DFT results

LaRhGa4SiGe [P4mm]; BEEF-vdW; DOS within ~0.4 eV of EF: 0.369 states/eV per atom; enthalpy of mixing ΔH_mix from the P4/mmm end members LaRhGa4Si2 and LaRhGa4Ge2: 1.509 meV per atom
α-Ga2O3 [R-3c], (0001) surface, 6.7 Å film; DFT-PBEsol; electron affinity: 4.09 eV [expt.: Ga2O3 (C2/m): electron affinity = 4 eV (approximate)]
Ag5ZnIn [P4/mmm], substitutional Mg impurity at the In site, 1 in 4; r2SCAN+rVV10; DOS within ~0.4 eV of EF: 0.301 states/eV per atom
CaMgAgInSe4 [I-4]; N12; E_form: -0.82 eV per atom